Calculated properties

DD-r2SCAN gives a native oxygen interstitial complexed with a native oxygen interstitial in monoclinic ZnGaInO4 in #10 (ordered cations, spin moment of 0 μB in the 0 charge state and 1 μB in the -1 charge state, with the 0 state in a metastable geometry) (remark: a lower electronic state was found; it has rearranged away from the named sites; one charge is never the lowest (negative U); the pair isn't bound at some charges; such values missed their lab check) an E_rel (q = 0, from the q = -1 geometry) of 2.87 eV.
HISS gives substitutional bismuth complexed with substitutional bismuth in c-Si (net magnetization 1 μB (q = +1), 0 μB (q = 0)) (remark: one charge is never the lowest (negative U); it has rearranged away from the named sites; the pair isn't bound at some charges; such values missed their lab check) an E_rel (q = +1, from the q = 0 geometry) of 0.42 eV.
HSE gives phosphorus on the silicon site complexed with a missing nitrogen atom in β-Si3N4 (N site, CN = 3 (Si), d_avg = 1.74 Å, M = 0 μB (q = 0), 1 μB (q = -1)) (remark: one charge is never the lowest (negative U); such values missed their lab check) an E_rel (q = 0, from the q = -1 geometry) of 1.11 eV, a SHR in charge state 0, from the geometry of charge state -1 of 20, an accepting-mode phonon energy ħΩ for charge state 0, along the 0/-1 configuration coordinate of 50 meV, an E_rel (q = -1, from the q = 0 geometry) of 1.00 eV, a SHR in charge state -1, from the geometry of charge state 0 of 18 and an accepting-mode phonon energy ħΩ for charge state -1, along the 0/-1 configuration coordinate of 49 meV.
r²SCAN predicts that manganese on the boron site in zincblende BN (total spin moment of 1 μB in the +1 charge state and 2 μB in the 0 charge state, with a metastable structure in the 0 charge state) (remark: a lower electronic state was found; such values missed their lab check) has an E_rel (q = +1, from the q = 0 geometry) of 0.66 eV, a SHR in charge state +1, from the geometry of charge state 0 of 12, an accepting-mode phonon energy ħΩ for charge state +1, along the +1/0 configuration coordinate of 49 meV, an E_rel (q = 0, from the q = +1 geometry) of 0.60 eV, a SHR in charge state 0, from the geometry of charge state +1 of 10 and an accepting-mode phonon energy ħΩ for charge state 0, along the +1/0 configuration coordinate of 48 meV.
DD-r2SCAN gives tungsten on the hafnium site in ferroelectric orthorhombic HfO2 (net magnetization 3 μB (q = -1), 2 μB (q = -2)) (remark: one charge is never the lowest (negative U); such values missed their lab check) an E_rel (q = -1, from the q = -2 geometry) of 1.50 eV, a SHR in charge state -1, from the geometry of charge state -2 of 58, an accepting-mode phonon energy ħΩ for charge state -1, along the -1/-2 configuration coordinate of 22 meV, an accepting-mode phonon energy ħΩ for charge state -2, along the -1/-2 configuration coordinate of 23 meV and a free-to-bound emission linewidth at 0 K (hole capture in charge state -2) of 0.51 eV.
r²SCAN gives calcium on the gallium site complexed with a missing gallium atom in wurtzite GaN in #186 (total spin moment of 1 μB in the -1 charge state and 2 μB in the -2 charge state, with a metastable structure in the -2 charge state) (remark: one charge is never the lowest (negative U); the pair isn't bound at some charges; one charge would lose its carrier to a band; such values missed their lab check) an E_rel (q = -1, from the q = -2 geometry) of 0.90 eV, a SHR in charge state -1, from the geometry of charge state -2 of 32, an accepting-mode phonon energy ħΩ for charge state -1, along the -1/-2 configuration coordinate of 25 meV, an accepting-mode phonon energy ħΩ for charge state -2, along the -1/-2 configuration coordinate of 27 meV and a free-to-bound emission linewidth at 0 K (hole capture in charge state -2) of 0.41 eV.
HSE gives a hydrogen interstitial defect in beta-SiC (total spin moment of 1 μB in the 0 charge state and 0 μB in the -1 charge state, with a metastable structure in the 0 charge state) (remark: one charge is never the lowest (negative U); such values missed their lab check) an E_rel (q = 0, from the q = -1 geometry) of 0.51 eV, a SHR in charge state 0, from the geometry of charge state -1 of 7.4, an accepting-mode phonon energy ħΩ for charge state 0, along the 0/-1 configuration coordinate of 65 meV, an E_rel (q = -1, from the q = 0 geometry) of 0.50 eV, a SHR in charge state -1, from the geometry of charge state 0 of 7.0 and an accepting-mode phonon energy ħΩ for charge state -1, along the 0/-1 configuration coordinate of 65 meV.
HSE gives fluorine on the oxygen site complexed with a hydrogen interstitial defect in α-quartz SiO2 in #154 (total spin moment of 0 μB in the +2 charge state and 1 μB in the +1 charge state, with a metastable structure in the +1 charge state) (remark: one charge is never the lowest (negative U); the pair isn't bound at some charges; such values missed their lab check) an E_rel (q = +2, from the q = +1 geometry) of 2.93 eV.
HISS gives iron on the magnesium site in rocksalt MgO (net magnetization 4 μB (q = +2), 5 μB (q = +1)) (remark: from an extrapolated curve; such values missed their lab check) an E_rel (q = +2, from the q = +1 geometry) of 1.32 eV and a SHR in charge state +2, from the geometry of charge state +1 of 20.
r²SCAN predicts that Pb on Zn's site in zinc-blende ZnSe in F-43m (net spin 0 μB at charge +2 and 1 μB at charge +1) (remark: such values missed their lab check) has an E_rel (q = +2, from the q = +1 geometry) of 0.27 eV, a SHR in charge state +2, from the geometry of charge state +1 of 14, an accepting-mode phonon energy ħΩ for charge state +2, along the +2/+1 configuration coordinate of 19 meV, an E_rel (q = +1, from the q = +2 geometry) of 0.34 eV, a SHR in charge state +1, from the geometry of charge state +2 of 16 and an accepting-mode phonon energy ħΩ for charge state +1, along the +2/+1 configuration coordinate of 20 meV.
HISS gives Mo on Al's site in wurtzite AlN in P63mc (net spin 2 μB at charge +1 and 1 μB at charge 0) (remark: the spin is unsure; such values missed their lab check) an E_rel (q = +1, from the q = 0 geometry) of 0.80 eV, a SHR in charge state +1, from the geometry of charge state 0 of 16, an accepting-mode phonon energy ħΩ for charge state +1, along the +1/0 configuration coordinate of 41 meV, an E_rel (q = 0, from the q = +1 geometry) of 0.80 eV, a SHR in charge state 0, from the geometry of charge state +1 of 16 and an accepting-mode phonon energy ħΩ for charge state 0, along the +1/0 configuration coordinate of 41 meV.
DD-r2SCAN gives germanium on the lanthanum site in hexagonal La2O3 in #164 (net magnetization 1 μB (q = -2), 0 μB (q = -3)) (remark: one charge is never the lowest (negative U); it has rearranged away from the named sites; such values missed their lab check) an E_rel (q = -2, from the q = -3 geometry) of 0.91 eV, a SHR in charge state -2, from the geometry of charge state -3 of 36, an accepting-mode phonon energy ħΩ for charge state -2, along the -2/-3 configuration coordinate of 19 meV, an E_rel (q = -3, from the q = -2 geometry) of 0.97 eV, a SHR in charge state -3, from the geometry of charge state -2 of 36 and an accepting-mode phonon energy ħΩ for charge state -3, along the -2/-3 configuration coordinate of 21 meV.
HISS predicts that calcium on the tin site in rutile SnO2 in #136 (net magnetization 3 μB (q = +1), 2 μB (q = 0)) (remark: the spin is unsure; such values missed their lab check) has an E_rel (q = +1, from the q = 0 geometry) of 1.30 eV, a SHR in charge state +1, from the geometry of charge state 0 of 39, an accepting-mode phonon energy ħΩ for charge state +1, along the +1/0 configuration coordinate of 29 meV, an E_rel (q = 0, from the q = +1 geometry) of 1.41 eV, a SHR in charge state 0, from the geometry of charge state +1 of 38 and an accepting-mode phonon energy ħΩ for charge state 0, along the +1/0 configuration coordinate of 33 meV.
r²SCAN gives iron on the gallium site in CuAu-I ordered GaInAs2 (net magnetization 5 μB (q = 0), 4 μB (q = -1)) (remark: one charge would lose its carrier to a band; such values missed their lab check) an E_rel (q = 0, from the q = -1 geometry) of 0.07 eV, a SHR in charge state 0, from the geometry of charge state -1 of 3.6, an accepting-mode phonon energy ħΩ for charge state 0, along the 0/-1 configuration coordinate of 17 meV, an E_rel (q = -1, from the q = 0 geometry) of 0.07 eV, a SHR in charge state -1, from the geometry of charge state 0 of 3.6 and an accepting-mode phonon energy ħΩ for charge state -1, along the 0/-1 configuration coordinate of 17 meV.
HSE gives scandium on the zinc site in cubic ZnS (net magnetization 0 μB (q = +1), 1 μB (q = 0)) (remark: such values missed their lab check) an E_rel (q = +1, from the q = 0 geometry) of 0.35 eV, a SHR in charge state +1, from the geometry of charge state 0 of 11, an accepting-mode phonon energy ħΩ for charge state +1, along the +1/0 configuration coordinate of 29 meV, an E_rel (q = 0, from the q = +1 geometry) of 0.34 eV, a SHR in charge state 0, from the geometry of charge state +1 of 11 and an accepting-mode phonon energy ħΩ for charge state 0, along the +1/0 configuration coordinate of 29 meV.
DD-r2SCAN gives arsenic on the oxygen site in bixbyite In2O3 in #206 (total spin moment of 0 μB in the +5 charge state and 1 μB in the +4 charge state, with a metastable structure in the +5 charge state) (remark: it has rearranged away from the named sites; one charge is never the lowest (negative U); an unsure charge correction; such values missed their lab check) an E_rel (q = +5, from the q = +4 geometry) of 1.71 eV.
DD-r2SCAN predicts that tungsten on the aluminum site in corundum (Al2O3) (net magnetization 3 μB (q = 0), 2 μB (q = -1)) (remark: a lower state was found; such values missed their lab check) has an E_rel (q = 0, from the q = -1 geometry) of 1.45 eV, a SHR in charge state 0, from the geometry of charge state -1 of 26, an accepting-mode phonon energy ħΩ for charge state 0, along the 0/-1 configuration coordinate of 47 meV, an E_rel (q = -1, from the q = 0 geometry) of 1.24 eV, a SHR in charge state -1, from the geometry of charge state 0 of 23 and an accepting-mode phonon energy ħΩ for charge state -1, along the 0/-1 configuration coordinate of 43 meV.
DD-r2SCAN predicts that nitrogen on the oxygen site complexed with a missing zinc atom in wurtzite ZnO (total spin moment of 0 μB in the +3 charge state and 1 μB in the +2 charge state, with a metastable structure in the +2 charge state) (remark: it has rearranged away from the named sites; the same atoms are lower as another defect; one charge is never the lowest (negative U); such values missed their lab check) has an E_rel (q = +3, from the q = +2 geometry) of 1.45 eV, a SHR in charge state +3, from the geometry of charge state +2 of 50, an accepting-mode phonon energy ħΩ for charge state +3, along the +3/+2 configuration coordinate of 27 meV and an accepting-mode phonon energy ħΩ for charge state +2, along the +3/+2 configuration coordinate of 31 meV.
HSE predicts that Pd on Zr's site in monoclinic ZrO2 in P21/c (net spin 1 μB at charge -1 and 0 μB at charge -2, in a metastable form at charge -1) (remark: such values missed their lab check) has an E_rel (q = -1, from the q = -2 geometry) of 0.91 eV, a SHR in charge state -1, from the geometry of charge state -2 of 39, an accepting-mode phonon energy ħΩ for charge state -1, along the -1/-2 configuration coordinate of 18 meV, an E_rel (q = -2, from the q = -1 geometry) of 1.43 eV, a SHR in charge state -2, from the geometry of charge state -1 of 53 and an accepting-mode phonon energy ħΩ for charge state -2, along the -1/-2 configuration coordinate of 23 meV.
HSE gives palladium on the aluminum site in cubic AlIn3As4 in #215 (ordered alloy) (remark: unreliable, as a larger cell changes the relaxation energy greatly) a lattice relaxation energy for hole capture by the -1 charge state of 0.15 eV and a mean phonon energy ħω for hole capture at q = -1 of 15 meV.
r²SCAN predicts that substitutional selenium in diamond (C) (total spin moment of 0 μB in the 0 charge state and 1 μB in the -1 charge state, with a metastable structure in the 0 charge state) (remark: one charge would lose its carrier to a band; from an extrapolated curve; such values missed their lab check) has an E_rel (q = -1, from the q = 0 geometry) of 0.30 eV and a SHR in charge state -1, from the geometry of charge state 0 of 10.
HSE gives a missing phosphorus atom in cubic GaP (net magnetization 0 μB (q = -1), 1 μB (q = -2)) (remark: one charge is never the lowest (negative U); such values missed their lab check) an E_rel (q = -1, from the q = -2 geometry) of 0.32 eV, a SHR in charge state -1, from the geometry of charge state -2 of 21, an accepting-mode phonon energy ħΩ for charge state -1, along the -1/-2 configuration coordinate of 14 meV, an E_rel (q = -2, from the q = -1 geometry) of 0.24 eV, a SHR in charge state -2, from the geometry of charge state -1 of 17 and an accepting-mode phonon energy ħΩ for charge state -2, along the -1/-2 configuration coordinate of 13 meV.
HSE gives beryllium on the gallium site complexed with a missing oxygen atom in beta-Ga2O3 in #12 (4 O around the Ga site (mean 1.84 Å) and 3 Ga around the O site (mean 1.91 Å), M = 1 μ_B for charge 0, 0 μ_B for charge -1, charge -1 in its metastable form) (remark: one charge is never the lowest (negative U); such values missed their lab check) an E_rel (q = 0, from the q = -1 geometry) of 1.92 eV, a SHR in charge state 0, from the geometry of charge state -1 of 74, an accepting-mode phonon energy ħΩ for charge state 0, along the 0/-1 configuration coordinate of 23 meV and an accepting-mode phonon energy ħΩ for charge state -1, along the 0/-1 configuration coordinate of 23 meV.
HISS predicts that nitrogen on the oxygen site in anatase TiO2 in #141 (net magnetization 0 μB (q = +5), 1 μB (q = +4)) (remark: it has rearranged away from the named sites; one charge is never the lowest (negative U); an unsure charge correction; such values missed their lab check) has an E_rel (q = +5, from the q = +4 geometry) of 1.71 eV, a SHR in charge state +5, from the geometry of charge state +4 of 40, an accepting-mode phonon energy ħΩ for charge state +5, along the +5/+4 configuration coordinate of 39 meV, an E_rel (q = +4, from the q = +5 geometry) of 1.68 eV, a SHR in charge state +4, from the geometry of charge state +5 of 37 and an accepting-mode phonon energy ħΩ for charge state +4, along the +5/+4 configuration coordinate of 42 meV.